Compound & Symmetry & Method & Result \\
\hline
Li5GeO4 & P-1 & the learned potential PET-MAD, at its own relaxed structure and not DFT's & volume in a learned potential, at its own relaxed structure 9.87 Å³ per atom; formation energy in a learned potential, at its own relaxed structures -1.970 eV per atom; energy above rivals in a learned potential, at its own relaxed structures 85 meV per atom \\
SrAcVTcO₆ & C2/m, #12 & r²SCAN & calculated band gap 0.36 eV \\
HeCoF₃ & P6̄, #174 & r2SCAN+U & density 3.28 g/cm³; energy above competing phases 37 meV/atom \\
TiMnCo₃Sn₂ & R3m, #160 & r²SCAN & formation energy -0.20 eV/atom \\